Task: estimate the harmonic transition-state theory on rev-vdW-DF2 result for the surface step SiH<sub>4</sub>* + F* → SiH<sub>3</sub>* + HF* on the (111) face of molybdenum (remark: this method missed its lab check on barriers; the barrier may be far too high, as the path may not begin at the reactant's lowest pose; probably too high; only an estimate, as no saddle converged).
Answer: log₁₀(k<sub>1</sub>/s⁻¹), forward step, per site with θ = 1 for each adsorbed reactant, T = 200 °C 7.8, log₁₀(k<sub>1</sub>/s⁻¹), forward step, per site with θ = 1 for each adsorbed reactant, T = 300 °C 8.7, log₁₀(k<sub>1</sub>/s⁻¹), forward step, per site with θ = 1 for each adsorbed reactant, T = 400 °C 9.3 and lg(k<sub>rev</sub>/s⁻¹) at 300 °C, site-normalised, unit coverages 7.3

Task: estimate the harmonic transition-state theory on r2SCAN+rVV10//rev-vdW-DF2 result for H loss from cyclo[C(CHCH<sub>3</sub>)CHCHCHCHCH]* to the surface, giving cyclo[C(CHCH<sub>2</sub>)CHCHCHCHCH]* + H*, on Ru(0001) (remark: the same calculation in rev-vdW-DF2 missed its lab check on barriers).
Answer: base-10 logarithm of the forward reaction rate constant in s⁻¹ at 200 °C 7.9, base-10 logarithm of the forward reaction rate constant in s⁻¹ at 300 °C 8.8, base-10 logarithm of the forward reaction rate constant in s⁻¹ at 400 °C 9.5 and lg(k<sub>rev</sub>/s⁻¹) at 300 °C, site-normalised, unit coverages 3.9